Simulation summary

A neutral Lu monovacancy in AuCu3-type Pd3Lu (Pd-rich case, periodic cell with 32 atoms) was studied in GGA-PBEsol, where its defect formation energy equals 2.26 eV. Within PET-MAD-S 1.6 (machine-learned potential), Sn2Sc2Te5 [Cm] is found to have a Debye temperature (elastic) of 212.2 K. A (100) film of RuB2 (about 7 Å thick, with Ir for the outermost Ru) was studied in DFT-LDA, where its DOS within ~0.2 eV of E_F equals 0.311 states/eV per atom. The (100) surface of AuCuIn4 [I422] (13.6 Å film) was studied in PET-MAD-S 1.6 (machine-learned potential), where its specific surface energy equals 0.59 J m⁻². In on the Hf site in tetragonal hafnium dioxide (1 out of 8) was studied in GGA-PBE, where its maximum local spin moment equals 0.063 μ_B. Zn on the Bi site in a sheet of dibismuth tritelluride (dopant: Zn, 12.5%) was studied in GGA-PBEsol (remark: doubtful), where its total spin magnetic moment of the cell equals 0.071 μ_B and its maximum local spin moment equals 0.004 μ_B. the body-centered tetragonal zinc monoxide(100) surface (t_film = 11.0 Å) was studied in GGA-PBE (remark: doubtful: it includes the strain energy of another functional's geometry), where its specific surface energy equals 0.61 J m⁻². A neutral Si monovacancy in silicon(IV) oxide [I4/mcm, No. 140] (cell size N_atoms = 24) was studied in r2SCAN+rVV10, where its total spin magnetic moment of the cell equals 4 μ_B and its maximum local spin moment equals 0.796 μ_B.